Simulation summary

LaRu2B2 (Fddd), (111) surface by DFT (r2SCAN) → adsorption energy of intact CH4 (r²SCAN) -0.20 eV
magnesium cadmium telluride MgCdTe2 (P-4m2), (112) slab by DFT (r2SCAN) → adsorption energy of intact CH4 (r²SCAN) -0.15 eV
PrAgAl2 intermetallic (R-3m), (02-21) slab by DFT (r2SCAN) → adsorption energy of intact CH4 (r²SCAN) -0.18 eV
YRh4B4 (P42/nmc), (001) surface by DFT (r2SCAN) → adsorption energy of intact CH4 (r²SCAN) -0.34 eV
AlB2-type HfB2 (10-11) surface by DFT (r2SCAN) → adsorption energy of intact CH4 (r²SCAN) -0.16 eV
cesium gallium telluride CsGaTe2 (C2/c), (100) slab by DFT (r2SCAN) → adsorption energy of intact CH4 (r²SCAN) -0.11 eV
AlSb (F-43m), (110) surface by DFT (r2SCAN) → adsorption energy of intact CH4 (r²SCAN) -0.08 eV
lithium lanthanum arsenide LiLaAs (P-6m2), (10-10) slab by DFT (r2SCAN) → adsorption energy of intact CH4 (r²SCAN) -0.12 eV
YMgRhIn3 intermetallic (Pmma), (211) slab by DFT (r2SCAN) → adsorption energy of intact CH4 (r²SCAN) -0.23 eV
manganese indium carbide Mn3InC (Pm-3m), (100) slab by DFT (r2SCAN) → adsorption energy of intact CH4 (r²SCAN) -0.06 eV
Li4Co3Ti3Nb2O16 (010) surface (Cm) by DFT (r2SCAN) → adsorption energy of intact CH4 (r²SCAN) -0.22 eV
La3NiGa intermetallic (C2/m), (20-3) slab by DFT (r2SCAN) → adsorption energy of intact CH4 (r²SCAN) -0.16 eV
lanthanum indium oxide La2InO2 (I4/mmm), (001) slab by DFT (r2SCAN) → adsorption energy of intact CH4 (r²SCAN) -0.24 eV
Ti5Ta intermetallic (P-62m), (0001) slab by DFT (r2SCAN) → adsorption energy of intact CH4 (r²SCAN) -0.15 eV
PrNiGe3 (Cmmm), (131) surface by DFT (r2SCAN) → adsorption energy of intact CH4 (r²SCAN) -0.21 eV
WC-type HfS (P-6m2), (10-10) surface by DFT (r2SCAN) → adsorption energy of intact CH4 (r²SCAN) -0.33 eV